Calculated properties

At the GGA-PBEsol level, KTaO2 (P63/mmc, #194) (remark: without LO-TO splitting) shows a maximum zone-center phonon frequency (no LO-TO splitting) of 638 cm-1.
At the GGA-PBEsol level, TaMnIrAl (F-43m) (+0.75% uniaxial strain along [111]) (remark: without LO-TO splitting) shows a maximum zone-center phonon frequency (no LO-TO splitting) of 319 cm-1.
According to PET-OMat-S (machine-learned potential), Rb4Li2BiSb (Amm2, #38) (+3% uniaxial strain along [001]) (remark: without LO-TO splitting) has a maximum zone-center phonon frequency (no LO-TO splitting) of 399 cm-1.
At the GGA-PBEsol level, TaW4Nb (Cmm2, #35) (remark: without LO-TO splitting) shows a maximum zone-center phonon frequency (no LO-TO splitting) of 220 cm-1.